First-principles data

| formula | symmetry | method | result |
|---|---|---|---|
| cubic LiTaO₃ (lithium tantalate) | P2₁3, No. 198 | DFT-r2SCAN | electron occupation of the 5d subshell per tantalum atom 2.3; barycentre of the filled part of the Ta 5d band referenced to the valence band edge E_v -3.72 eV; electron occupation of the 2p subshell per oxygen atom 5.0; barycentre of the filled part of the O 2p band referenced to the valence band edge E_v -2.25 eV |
| monoclinic KBaBP₂O₈ | Cc, No. 9 | DFT-r2SCAN | electron occupation of the 3p subshell per potassium atom 6.0; barycentre of the filled part of the K 3p band referenced to the valence band edge E_v -10.80 eV; electron occupation of the 5p subshell per barium atom 5.9; barycentre of the filled part of the Ba 5p band referenced to the valence band edge E_v -10.03 eV; electron occupation of the 2p subshell per boron atom 1.1; barycentre of the filled part of the B 2p band referenced to the valence band edge E_v -6.69 eV |
| rhombohedral Pd₃In₂S₂ | R-3m, No. 166 | DFT-r2SCAN | electron occupation of the 4d subshell per palladium atom 9.1; normalized first moment of the occupied Pd 4d projected density of states about E_F -3.44 eV; electron occupation of the 5s subshell per indium atom 1.3; normalized first moment of the occupied In 5s projected density of states about E_F -5.21 eV; electron occupation of the 5p subshell per indium atom 1.6; normalized first moment of the occupied In 5p projected density of states about E_F -3.67 eV |
| monoclinic C₉H₁₈O₅ | P2₁, No. 4 | r²SCAN+rVV10 | electron occupation of the 2p subshell per carbon atom 2.8; barycentre of the filled part of the C 2p band referenced to the valence band edge E_v -4.71 eV; electron occupation of the 1s subshell per hydrogen atom 0.6; barycentre of the filled part of the H 1s band referenced to the valence band edge E_v -5.05 eV; electron occupation of the 2p subshell per oxygen atom 4.8; barycentre of the filled part of the O 2p band referenced to the valence band edge E_v -3.63 eV |
| MnTiTe4 | P2/m | r²SCAN+rVV10 | electron occupation of the 3d subshell per manganese atom 5.5; normalized first moment of the occupied Mn 3d projected density of states about E_F -3.36 eV; electron occupation of the 3d subshell per titanium atom 2.8; normalized first moment of the occupied Ti 3d projected density of states about E_F -2.25 eV; electron occupation of the 5s subshell per tellurium atom 1.9; normalized first moment of the occupied Te 5s projected density of states about E_F -11.16 eV |
| Sc12Co5Sb | Immm | DFT-r2SCAN | electron occupation of the 3d subshell per scandium atom 1.9; normalized first moment of the occupied Sc 3d projected density of states about E_F -1.50 eV; electron occupation of the 3d subshell per cobalt atom 8.0; normalized first moment of the occupied Co 3d projected density of states about E_F -1.91 eV; electron occupation of the 5s subshell per antimony atom 1.6; normalized first moment of the occupied Sb 5s projected density of states about E_F -10.20 eV |
| hexagonal MoSeS (molybdenum sulfide selenide) | P-6m2, No. 187 | r²SCAN+rVV10 | electron occupation of the 4d subshell per molybdenum atom 5.2; barycentre of the filled part of the Mo 4d band referenced to the valence band edge E_v -3.32 eV; electron occupation of the 4p subshell per selenium atom 4.2; barycentre of the filled part of the Se 4p band referenced to the valence band edge E_v -3.38 eV; electron occupation of the 3p subshell per sulfur atom 4.3; barycentre of the filled part of the S 3p band referenced to the valence band edge E_v -4.05 eV |
| trigonal KLiReF₆ | P-31c, No. 163 | DFT-r2SCAN | electron occupation of the 3p subshell per potassium atom 6.0; barycentre of the filled part of the K 3p band referenced to the valence band edge E_v -12.33 eV; electron occupation of the 5d subshell per rhenium atom 4.3; barycentre of the filled part of the Re 5d band referenced to the valence band edge E_v -3.45 eV; electron occupation of the 2p subshell per fluorine atom 5.6; barycentre of the filled part of the F 2p band referenced to the valence band edge E_v -5.11 eV |
| Hf2AuGa2 | P4/mbm | DFT-r2SCAN | electron occupation of the 4p subshell per gallium atom 2.5; normalized first moment of the occupied Ga 4p projected density of states about E_F -3.70 eV |
| rhombohedral Y₃CrO₆ | R-3, No. 148 | r²SCAN+U | electron occupation of the 4d subshell per yttrium atom 1.2; barycentre of the filled part of the Y 4d band referenced to the valence band edge E_v -3.20 eV; electron occupation of the 3d subshell per chromium atom 4.1; barycentre of the filled part of the Cr 3d band referenced to the valence band edge E_v -1.98 eV; electron occupation of the 2p subshell per oxygen atom 5.0; barycentre of the filled part of the O 2p band referenced to the valence band edge E_v -2.70 eV |
| triclinic CaEuP₂O₇ | P-1, No. 2 | DFT-r2SCAN | electron occupation of the 2p subshell per oxygen atom 4.9; barycentre of the filled part of the O 2p band referenced to the valence band edge E_v -7.29 eV |
| orthorhombic BaAgGe | Pmma, No. 51 | DFT-r2SCAN | electron occupation of the 4p subshell per germanium atom 3.4; normalized first moment of the occupied Ge 4p projected density of states about E_F -2.43 eV |
| cubic Sc₃TlB | Pm-3m, No. 221 | DFT-r2SCAN | electron occupation of the 2p subshell per boron atom 2.8; normalized first moment of the occupied B 2p projected density of states about E_F -1.25 eV |
| Cs2BeHfSe4 | Fddd | r²SCAN+rVV10 | electron occupation of the 5p subshell per cesium atom 6.0; barycentre of the filled part of the Cs 5p band referenced to the valence band edge E_v -7.98 eV; electron occupation of the 5d subshell per hafnium atom 2.8; electron occupation of the 4p subshell per selenium atom 4.7; barycentre of the filled part of the Se 4p band referenced to the valence band edge E_v -1.67 eV |
| tetragonal RbBaNpO₄ | I4mm, No. 107 | r²SCAN+U | electron occupation of the 4p subshell per rubidium atom 5.9; barycentre of the filled part of the Rb 4p band referenced to the valence band edge E_v -10.72 eV; electron occupation of the 5p subshell per barium atom 5.9; barycentre of the filled part of the Ba 5p band referenced to the valence band edge E_v -12.48 eV; electron occupation of the 6d subshell per neptunium atom 1.6; barycentre of the filled part of the Np 6d band referenced to the valence band edge E_v -3.86 eV |
| rhombohedral LaSc₂Au₄Al | R-3m, No. 166 | DFT-r2SCAN | electron occupation of the 5d subshell per lanthanum atom 2.1; normalized first moment of the occupied La 5d projected density of states about E_F -2.23 eV; electron occupation of the 4f subshell per lanthanum atom 0.2; normalized first moment of the occupied La 4f projected density of states about E_F -2.07 eV; electron occupation of the 3d subshell per scandium atom 1.9; normalized first moment of the occupied Sc 3d projected density of states about E_F -2.58 eV |
| rhombohedral Ba₂Mo₁₅Se₁₉ | R-3c, No. 167 | DFT-r2SCAN | electron occupation of the 5p subshell per barium atom 6.0; normalized first moment of the occupied Ba 5p projected density of states about E_F -13.97 eV; electron occupation of the 4d subshell per molybdenum atom 5.2; normalized first moment of the occupied Mo 4d projected density of states about E_F -2.40 eV; electron occupation of the 4p subshell per selenium atom 4.5; normalized first moment of the occupied Se 4p projected density of states about E_F -3.18 eV |
| orthorhombic K₂NaTlAs₂ | Ibam, No. 72 | r²SCAN+rVV10 | electron occupation of the 3p subshell per potassium atom 6.0; barycentre of the filled part of the K 3p band referenced to the valence band edge E_v -14.63 eV; electron occupation of the 6s subshell per thallium atom 1.3; barycentre of the filled part of the Tl 6s band referenced to the valence band edge E_v -6.29 eV; electron occupation of the 6p subshell per thallium atom 1.8; electron occupation of the 4s subshell per arsenic atom 1.7 |
| tetragonal HfGa₃ | I4/mmm, No. 139 | DFT-r2SCAN | electron occupation of the 5d subshell per hafnium atom 3.4; normalized first moment of the occupied Hf 5d projected density of states about E_F -2.92 eV; electron occupation of the 4s subshell per gallium atom 1.0; normalized first moment of the occupied Ga 4s projected density of states about E_F -6.81 eV; electron occupation of the 4p subshell per gallium atom 2.0; normalized first moment of the occupied Ga 4p projected density of states about E_F -4.24 eV |
| half-Heusler ZrNiGe | F-43m, No. 216 | DFT-r2SCAN | electron occupation of the 4d subshell per zirconium atom 3.1; barycentre of the filled part of the Zr 4d band referenced to the valence band edge E_v -2.02 eV; electron occupation of the 3d subshell per nickel atom 8.8; barycentre of the filled part of the Ni 3d band referenced to the valence band edge E_v -2.01 eV; electron occupation of the 4s subshell per germanium atom 1.4; barycentre of the filled part of the Ge 4s band referenced to the valence band edge E_v -8.61 eV |
| tetragonal Rh₄Zn | I4/m, No. 87 | DFT-r2SCAN | electron occupation of the 4d subshell per rhodium atom 8.3; normalized first moment of the occupied Rh 4d projected density of states about E_F -2.85 eV; electron occupation of the 3d subshell per zinc atom 10; normalized first moment of the occupied Zn 3d projected density of states about E_F -7.12 eV |
| Hf2ZrIrAu2Ga3 | Amm2 | DFT-r2SCAN | electron occupation of the 5d subshell per hafnium atom 2.9; normalized first moment of the occupied Hf 5d projected density of states about E_F -2.57 eV; electron occupation of the 4d subshell per zirconium atom 3.0; normalized first moment of the occupied Zr 4d projected density of states about E_F -2.30 eV; electron occupation of the 5d subshell per iridium atom 8.0; normalized first moment of the occupied Ir 5d projected density of states about E_F -3.21 eV |
| hexagonal Sr₃SbAs₂ | P-62m, No. 189 | r²SCAN+rVV10 | electron occupation of the 5s subshell per antimony atom 1.7; barycentre of the filled part of the Sb 5s band referenced to the valence band edge E_v -8.72 eV; electron occupation of the 5p subshell per antimony atom 4.4; barycentre of the filled part of the Sb 5p band referenced to the valence band edge E_v -1.78 eV; electron occupation of the 4s subshell per arsenic atom 1.8; barycentre of the filled part of the As 4s band referenced to the valence band edge E_v -10.12 eV |
| orthorhombic K₃EuGe₃O₈(OH)₂ | Pnma, No. 62 | DFT-r2SCAN | electron occupation of the 3p subshell per potassium atom 6.0; barycentre of the filled part of the K 3p band referenced to the valence band edge E_v -12.19 eV; electron occupation of the 5d subshell per europium atom 1.2; barycentre of the filled part of the Eu 5d band referenced to the valence band edge E_v -2.68 eV; electron occupation of the 4f subshell per europium atom 6.2; barycentre of the filled part of the Eu 4f band referenced to the valence band edge E_v -0.75 eV |